compound & case & theory & remark & Fermi-level density of states of cation layer 1 [per eV per cation] & Fermi-level density of states of cation layer 2 [per eV per cation] & Fermi-level density of states of cation layer 3 [per eV per cation] & Fermi-level density of states of cation layer 4 [per eV per cation] & Fermi-level density of states of cation layer 5 [per eV per cation] & Fermi-level density of states of cation layer 6 [per eV per cation] \\
\hline
short-circuited TiN(111)/Al₀.₆₇Sc₀.₃₃N(0001)/TiN(111) capacitor with a wurtzite film and Ti-terminated electrodes & 8 cation planes thick, ordered alloy with zigzag chains of the rarer cation, rock-salt TiN strained to fit the film, single domain, with Si in place of all the outermost cations at its top interface, polarized toward the top interface, planes counted from the interface that the polarization points away from & r2SCAN+rVV10 & not checked against measurements; the electrode is strained by up to 5.6% & 0.057 & 0.0065 & 0.00071 & 8.7e-05 & 9.4e-05 & 0.00080 \\
TaN/o-Hf₀.₅Zr₀.₅O₂/TaN stack in short circuit ((001)-oriented Pca2_1 film, Ta-terminated (111) electrodes) & 8 cation planes thick, ordered alloy, rock-salt TaN strained to fit the film, abrupt single-domain model, polarization counted from cubic fluorite, with 1/2 O removed for each outermost cation at its top interface, polarized away from the top interface, planes counted from the interface that the polarization points away from & r2SCAN+rVV10 & not checked against measurements; an electrode reconstructed & 0.21 & 0.0096 & 0.00073 & 6e-05 & 5.5e-05 & 0.00073 \\
a shorted capacitor of polar (Pca21) ZrO2 (001) between W(110) electrodes & 8 cation planes thick, bcc W strained to fit the film, abrupt single-domain model, polarization counted from cubic fluorite, with 1/2 N added for each outermost cation at its top interface, polarized away from the top interface, planes counted from the interface that the polarization points away from & r2SCAN+rVV10 & not checked against measurements & 0.068 & 0.0039 & 0.00018 & 1.8e-05 & 4.3e-05 & 0.00055 \\
a shorted capacitor of polar (Pca21) Hf0.5Zr0.5O2 (001) between O-ended IrO2(100) electrodes & 8 cation planes thick, ordered alloy, rutile IrO2 strained to fit the film, abrupt single-domain model, polarization counted from cubic fluorite, with 1/2 O added for each outermost cation at its top interface, polarized toward the top interface, reached by spontaneous reversal from the opposite polarity, planes counted from the interface that the polarization points away from & r2SCAN+rVV10 & not checked against measurements & 0.051 & 0.0036 & 0.00041 & 3.4e-05 & 2e-05 & 0.00021 \\
Pt(111)/Pca2_1-Hf₀.₅Zr₀.₅O₂(111)/Pt(111) junction in short circuit & 6 cation planes thick, ordered alloy, fcc Pt strained to fit the film, abrupt single-domain model, polarization counted from cubic fluorite, with W in place of all the outermost cations and 1 O added for each outermost cation at its top interface, polarized away from the top interface, planes counted from the interface that the polarization points away from & r2SCAN+rVV10 & not checked against measurements; an electrode reconstructed; the film became distorted at an interface & 0.82 & 0.0087 & 0.00038 & 0.00015 & 0.0023 & 0.039 \\
TiN/o-Hf₀.₅Zr₀.₅O₂/TiN stack in short circuit ((001)-oriented Pca2_1 film, Ti-terminated (111) electrodes) & 8 cation planes thick, ordered alloy, rock-salt TiN strained to fit the film, abrupt single-domain model, polarization counted from cubic fluorite, with Y in place of all the outermost cations and 1/2 O removed for each outermost cation at its top interface, polarized away from the top interface, planes counted from the interface that the polarization points away from & r2SCAN+rVV10 & not checked against measurements; the film became distorted at an interface & 0.070 & 0.0026 & 0.00025 & 5.1e-05 & 0.00042 & 0.0071 \\
a shorted capacitor of polar (Pca21) Hf0.5Zr0.5O2 (001) between Mo(110) electrodes & 8 cation planes thick, ordered alloy, bcc Mo strained to fit the film, abrupt single-domain model, polarization counted from cubic fluorite, with Al in place of the metal of the electrode's first plane at its top interface, polarized away from the top interface, planes counted from the interface that the polarization points away from & r2SCAN+rVV10 & not checked against measurements; an electrode reconstructed & 0.082 & 0.0044 & 0.00033 & 3.3e-05 & 5.6e-05 & 0.00070 \\
short-circuited ZrB₂/wz-Al₀.₇₅Y₀.₂₅N/ZrB₂ heterostructure (Zr-terminated electrodes, all layers (0001)-oriented) & 8 cation planes thick, ordered alloy with zigzag chains of the rarer cation, AlB2-type ZrB2 strained to fit the film, abrupt single-domain model, planes counted from the interface that the polarization points away from & r2SCAN+rVV10 & not checked against measurements; the electrode is strained by up to 5.6% & 0.061 & 0.011 & 0.0031 & 0.00059 & 0.00026 & 0.0013 \\
Ir(111)/Pca2_1-Hf₀.₅Zr₀.₅O₂(111)/Ir(111) junction in short circuit & 6 cation planes thick, ordered alloy, fcc Ir strained to fit the film, abrupt single-domain model, polarization counted from cubic fluorite, polarized from bottom to top, with one O vacancy just under cation plane 2 from the bottom (by its place in the cubic fluorite), on a site that is fourfold in the bulk, one per 45 Å², neutral cell, planes counted from the interface that the polarization points away from & r2SCAN+rVV10 & not checked against measurements & 0.074 & 0.0036 & 0.00015 & 0.00017 & 0.0032 & 0.065 \\
a shorted capacitor of tetragonal (P4mm) PbZr0.5Ti0.5O3 (001) between Pd(001) electrodes & 16 cation planes thick, ending in (Zr,Ti)O2 below and PbO above, ordered alloy, fcc Pd strained to fit the film, single domain, polarized away from the top interface, planes counted from the interface that the polarization points away from & r2SCAN+rVV10 & not checked against measurements; an interface reacted & 0.068 & 0.015 & 0.0017 & 0.00061 & 8.6e-05 & 3e-05 \\
short-circuited TiN(111)/AlN(0001)/TiN(111) capacitor with a wurtzite film and Ti-terminated electrodes & 8 cation planes thick, rock-salt TiN strained to fit the film, abrupt single-domain model, with 1 N added for each outermost cation at its top interface, polarized away from the top interface, planes counted from the interface that the polarization points away from & r2SCAN+rVV10 & not checked against measurements; an electrode reconstructed & 1.4e-05 & 1e-05 & 1.3e-06 & 1.9e-06 & 9.7e-06 & 6e-05 \\
(0001)-oriented wurtzite AlN between short-circuited (110)-oriented CoAl electrodes & 8 cation planes thick, CsCl-type CoAl strained to fit the film, abrupt single-domain model, polarized from bottom to top, with one N vacancy in the outermost layer at the bottom interface, one per 42 Å², neutral cell, planes counted from the interface that the polarization points away from & r2SCAN+rVV10 & not checked against measurements & 0.010 & 0.0012 & 0.00012 & 1.7e-05 & 2.8e-05 & 0.00035 \\
Pt(111)/w-Al₀.₆₇Sc₀.₃₃N(0001)/Pt(111) capacitor in short circuit & 8 cation planes thick, ordered alloy with zigzag chains of the rarer cation, fcc Pt strained to fit the film, abrupt single-domain model, polarized from bottom to top, with one added N atom in the layer of cation plane 5 from the bottom, one per 55 Å², neutral cell, planes counted from the interface that the polarization points away from & r2SCAN+rVV10 & not checked against measurements & 0.022 & 0.0027 & 0.0029 & 0.013 & 0.069 & 0.0094 \\
shorted metal-ferroelectric-metal structure of Pca2_1 Hf₀.₅Zr₀.₅O₂(111) with Ru(0001) as top and bottom electrodes & 6 cation planes thick, ordered alloy, hcp Ru strained to fit the film, abrupt single-domain model, polarization counted from cubic fluorite, with Sr in place of all the outermost cations and 1 O removed for each outermost cation at its top interface, polarized toward the top interface, planes counted from the interface that the polarization points away from & r2SCAN+rVV10 & not checked against measurements & 0.094 & 0.0055 & 0.00026 & 0.00010 & 0.0024 & 0.051 \\
TiN/o-HfO₂/TiN stack in short circuit ((001)-oriented Pca2_1 film, N-terminated (111) electrodes) & 8 cation planes thick, rock-salt TiN strained to fit the film, abrupt single-domain model, polarization counted from cubic fluorite, planes counted from the interface that the polarization points away from & r2SCAN+rVV10 & not checked against measurements; an electrode reconstructed & 0.00045 & 2.3e-05 & 1.8e-06 & 6.6e-07 & 4.6e-06 & 3.9e-05 \\
shorted metal-ferroelectric-metal structure of Pca2_1 HfO₂(001) with Rh(110) as top and bottom electrodes & 8 cation planes thick, fcc Rh strained to fit the film, abrupt single-domain model, polarization counted from cubic fluorite, polarized from bottom to top, with one O moved from the film's outermost layer into the electrode at the bottom interface, one per 79 Å², neutral cell, planes counted from the interface that the polarization points away from & r2SCAN+rVV10 & not checked against measurements & 0.065 & 0.0049 & 0.00028 & 2e-05 & 3.6e-05 & 0.00043 \\
shorted capacitor of wurtzite Al0.67Sc0.33N (0001) on Pt(111) and under Nb-ended NbN(111) & 8 cation planes thick, ordered alloy with zigzag chains of the rarer cation, fcc Pt and rock-salt NbN strained to fit the film, abrupt single-domain model, polarized toward the top interface, planes counted from the interface that the polarization points away from & r2SCAN+rVV10 & not checked against measurements; the top electrode is strained by up to 5.0% & 0.021 & 0.0049 & 0.00046 & 0.00015 & 0.00016 & 0.0013 \\
shorted capacitor of wurtzite Al0.67Sc0.33N (0001) on Ti-ended TiN(111) and under W(110) & 8 cation planes thick, ordered alloy with zigzag chains of the rarer cation, rock-salt TiN and bcc W strained to fit the film, abrupt single-domain model, polarized toward the top interface, planes counted from the interface that the polarization points away from & r2SCAN+rVV10 & not checked against measurements; the bottom electrode is strained by up to 5.6% & 0.059 & 0.0068 & 0.00076 & 0.00011 & 0.00028 & 0.0013 \\
Mo(110)/w-Al₀.₆₇Sc₀.₃₃N(0001)/Mo(110) capacitor in short circuit & 8 cation planes thick, ordered alloy with zigzag chains of the rarer cation, bcc Mo strained to fit the film, single domain, with Ga in place of all the outermost cations at its top interface, polarized away from the top interface, planes counted from the interface that the polarization points away from & r2SCAN+rVV10 & not checked against measurements; an interface reacted & 0.051 & 0.0042 & 0.00081 & 0.00013 & 0.00025 & 0.0013 \\
a shorted capacitor of polar (Pca21) Hf0.5Zr0.5O2 (001) between RuAl(110) electrodes & 8 cation planes thick, ordered alloy, CsCl-type RuAl strained to fit the film, abrupt single-domain model, polarization counted from cubic fluorite, with 1/2 N added for each outermost cation at its top interface, polarized toward the top interface, planes counted from the interface that the polarization points away from & r2SCAN+rVV10 & not checked against measurements & 0.069 & 0.0038 & 0.00029 & 2.4e-05 & 2.5e-05 & 0.00029 \\